Calculated properties

At the DFT-r2SCAN level, Sc2ZrGa9 (P4/mmm, tetragonal) shows a CIELAB lightness L* of 84, a CIELAB a* (+ red, − green) of -1, a b* (CIELAB color) of -2 and a colour coordinate C* (CIELAB) of 2. At the DFT-r2SCAN level, Ag7Te3S (Cm, monoclinic) shows a V/N of 24 A^3/atom. At the DFT-r2SCAN level, BaLaIn (P4/nmm) shows a V/N of 41 A^3/atom. At the DFT-r2SCAN level, Mn (Im-3m, cubic) shows an absorption cross section per unit volume of a small sphere in water from 400 to 700 nm of 18 μm²/μm³ and an absorption cross section per unit volume of a small sphere in water from 700 to 1350 nm of 14 μm²/μm³. According to r²SCAN+rVV10, La5Bi3 (P63/mcm, hexagonal) has a DOS at the Fermi level of 0.72 per eV per atom. According to r²SCAN + spin-orbit coupling, SrCaPb (Pnma, orthorhombic) has a r2SCAN band gap with spin-orbit coupling of 0.41 eV. According to DFT-r2SCAN, Co13Ga9 (C2/m) has a calculated band-gap energy of 0.0 eV. According to DFT-r2SCAN, LiO2 (P21/c, monoclinic) has an elastic constant C46 of 7.4 GPa. At the r²SCAN+rVV10 level, RbCu2Br3 (Cmcm, orthorhombic) shows an elastic constant C11 of 29.1 GPa, an elastic constant C12 of 13.6 GPa, an elastic constant C13 of 22.3 GPa, an elastic constant C22 of 20.0 GPa, an elastic constant C23 of 17.4 GPa and an elastic constant C33 of 45.3 GPa. According to r²SCAN+rVV10, Ca(SeH)I (P63mc) has a d_NN(H–Se) of 1.46 Å, a d_NN(Ca–Se) of 2.90 Å and a d_NN(Ca–I) of 3.21 Å. According to r²SCAN+U, CuSeF6 (P-1, triclinic) has a mean Bader basin volume V_Bader of Cu of 8.8 Å³, a mean Bader basin volume V_Bader of Se of 9.4 Å³ and a mean Bader basin volume V_Bader of F of 14.0 Å³. At the DFT-r2SCAN level, CaMgGe2 (Pnma, orthorhombic) shows an interband contribution to ε_2 at 0.5 eV of 21, an interband contribution to ε_2 at 0.75 eV of 24, an interband contribution to ε_2 at 1 eV of 17, an interband contribution to ε_2 at 1.25 eV of 15, an interband contribution to ε_2 at 1.5 eV of 15 and an interband contribution to ε_2 at 2 eV of 13.